r2SCAN gives hexagonal ZrScZn$_{4}$ (space group P6$_{3}$mc) a DOS near E$_{F}$ (about ±0.4 eV) of 0.875 states/eV per atom, a shear modulus (VRH average) of 60.91 GPa, a VRH-averaged elastic modulus E of 152.5 GPa, an elastic tensor component C$_{11}$ of 185.4 GPa, an elastic tensor component C$_{12}$ of 69.28 GPa and an elastic tensor component C$_{13}$ of 56.94 GPa.
PBEsol gives tetragonal LiZrNiIn (space group P4/nmm) a DOS near E$_{F}$ (about ±0.4 eV) of 0.574 states/eV per atom and a total-energy difference E − E(ordered F-43m) of 210.9 meV/atom.
r2SCAN gives hexagonal TaTi$_{2}$ (space group P6$_{3}$/mmc) a DOS near E$_{F}$ (about ±0.4 eV) of 1.634 states/eV per atom.
r2SCAN predicts that cubic CuVO$_{3}$ (space group Im-3) (-3% biaxial strain in the (001) plane, other dimensions held) has a DOS near E$_{F}$ (about ±0.4 eV) of 0.432 states/eV per atom and an average in-plane stress (tensile positive) of -20.96 GPa.
HSE06+D3(BJ) gives triclinic HfTiTa$_{2}$Se$_{2}$Te$_{6}$ (space group P1) a DOS near E$_{F}$ (about ±0.4 eV) of 0.427 states/eV per atom.
PBEsol predicts that triclinic Ti$_{2}$TaMoC$_{3}$ (space group P-1) (P-1 order with 80% unlike pairs) has a DOS near E$_{F}$ (about ±0.4 eV) of 0.428 states/eV per atom.
r2SCAN gives tetragonal Pd$_{10}$Au$_{2}$SeS (space group I4/mmm) (+1% uniaxial strain along [001]) a DOS near E$_{F}$ (about ±0.4 eV) of 0.614 states/eV per atom, an energy relative to the unstrained structure of 0.449 meV/atom and a σ (uniaxial, tension positive) of 1.059 GPa.
BLYP gives orthorhombic Ca$_{4}$Ir$_{2}$RuPtN$_{4}$ (space group Fmmm) a DOS near E$_{F}$ (about ±0.4 eV) of 0.331 states/eV per atom.
r2SCAN predicts that WFePt6 (space group P4/mmm) has a DOS near E$_{F}$ (about ±0.4 eV) of 0.743 states/eV per atom and a highest spin moment of any atom of 3.474 Bohr magnetons.
MN15-L predicts that orthorhombic CoIrAg$_{14}$ (space group Cmmm) has a DOS near E$_{F}$ (about ±0.4 eV) of 0.452 states/eV per atom, a degree of spin polarisation around E$_{F}$ of -29.89 % and a highest spin moment of any atom of 2.210 Bohr magnetons.
TM predicts that Zn2AgS4 (space group Fd-3m) (on the lattice of Co2AgS4) has a DOS near E$_{F}$ (about ±0.4 eV) of 0.684 states/eV per atom.
r2SCAN predicts that rhombohedral Ti$_{3}$Ni$_{4}$ (space group R-3) (at 3 GPa) has a DOS near E$_{F}$ (about ±0.4 eV) of 0.774 states/eV per atom.